Simulation summary

Nb14VPt in P4/mmm / r2SCAN / D(E) averaged from about 0.4 eV below to about 0.4 eV above E$_F$: 1.050 states/eV per atom